Q: What does r2SCAN give for Be_i in half-Heusler BiPtDy (remark: 4f moments left out)?
A: The interstitial beryllium binding energy is -2.79 eV, the lattice volume expansion due to a single beryllium interstitial is 6.4 Å3 and the net cell magnetic moment change ΔM for one added Be atom is 0.00 μ_B.

Q: What does r2SCAN+rVV10 give for Be_i in Hf2Te3 (R-3)?
A: The interstitial beryllium binding energy is -1.46 eV, the lattice volume expansion due to a single beryllium interstitial is 4.6 Å3 and the net cell magnetic moment change ΔM for one added Be atom is 0.00 μ_B.

Q: What does r2SCAN give for Be_i in CoLa3 (Pnma) (remark: with one Co atom pushed out of its site, with the framework broken)?
A: The interstitial beryllium binding energy is -0.82 eV.